Simulation summary

| crystal | system | method | remark | saddle-point energy relative to the isolated reactants [eV] | activation barrier from the adsorbed state [eV] | ΔE$_{TS}$, inhibited minus uninhibited surface, each at its best site [eV] | energy of the adsorbed products relative to the separated reactants [eV] | reaction energy from the separated reactants to the separated products [eV] |
|---|---|---|---|---|---|---|---|---|
| a-SiO$_{2}$ (4.1 OH/nm²) | reaction O-H* + Hf(MeCp)2Me(OMe) → O-Hf(MeCp)2(OMe)* + CH4 (Hf(MeCp)2Me(OMe) = methoxo(methyl)bis(methylcyclopentadienyl)hafnium) at a full inhibitor layer of (dimethylamino)trimethylsilane (bound by SiMe3(NMe2) + H* → SiC3H9* + C2H7N; 2.8 per nm²), less one molecule per cell,, 1.45 nm² periodic slab model | rev-vdW-DF2//r²SCAN+rVV10 | not checked against measurements; one patch of a glass that a learned potential made; the slab has a lower form | 0.56 | 1.42 | 1.28 | -1.59 | -1.47 |